r2SCAN+rVV10 run on Sr2CdIn3 (Cm, monoclinic) (remark: 39% if the elements aren't told apart) finished: fraction of the Wulff shape covered by the predominant {hkl} family = 21 %
DFT (r2SCAN) run on Dy2PtSi3 (Fmmm, orthorhombic) (remark: 92% if the elements aren't told apart) finished: fraction of the Wulff shape covered by the predominant {hkl} family = 71 %
DFT (r2SCAN) run on TiTa4W3 (R3m, rhombohedral) (remark: 54% if the elements aren't told apart) finished: fraction of the Wulff shape covered by the predominant {hkl} family = 31 %
DFT (r2SCAN) run on Sc4GeSe3 (I4/mmm, tetragonal) (remark: 98% if the elements aren't told apart) finished: fraction of the Wulff shape covered by the predominant {hkl} family = 66 %
DFT (r2SCAN) run on Y4As3S (I4/mmm, tetragonal) (remark: 100% if the elements aren't told apart) finished: fraction of the Wulff shape covered by the predominant {hkl} family = 68 %
DFT (r2SCAN) run on TiMoN2 (Pmmn, orthorhombic) (remark: 65% if the elements aren't told apart) finished: fraction of the Wulff shape covered by the predominant {hkl} family = 53 %
DFT (r2SCAN) run on Ni3Pd4 (C2/m, monoclinic) (remark: 74% if the elements aren't told apart) finished: fraction of the Wulff shape covered by the predominant {hkl} family = 38 %
DFT (r2SCAN) run on Fe3Co7 (C2/m, monoclinic) (remark: 74% if the elements aren't told apart) finished: fraction of the Wulff shape covered by the predominant {hkl} family = 27 %
DFT (r2SCAN) run on Fe8Al3 (R-3m) (remark: 54% if the elements aren't told apart) finished: fraction of the Wulff shape covered by the predominant {hkl} family = 28 %
DFT (r2SCAN) run on ZrWAl6 (C2/m, monoclinic) (remark: 74% if the elements aren't told apart) finished: fraction of the Wulff shape covered by the predominant {hkl} family = 37 %
DFT (r2SCAN) run on CaEu4O5 (I4/m, tetragonal) (remark: 98% if the elements aren't told apart) finished: fraction of the Wulff shape covered by the predominant {hkl} family = 66 %
DFT (r2SCAN) run on Sc4Pt3Zn (R-3m, rhombohedral) (remark: 54% if the elements aren't told apart) finished: fraction of the Wulff shape covered by the predominant {hkl} family = 30 %
r2SCAN+rVV10 run on Ca4LaTe5 (I4/mmm, tetragonal) (remark: 100% if the elements aren't told apart) finished: fraction of the Wulff shape covered by the predominant {hkl} family = 65 %
r2SCAN+rVV10 run on La5YS8 (I-4, tetragonal) (remark: 66% if the elements aren't told apart) finished: fraction of the Wulff shape covered by the predominant {hkl} family = 22 %